Computed values

## Si2GeC (No. 115)
PBE results
remark: doubtful: the cell and its end members may not have kept one structure
energy relative to the composition-weighted average of SiC and SiGe in their F-43m forms: 426.6 meV/atom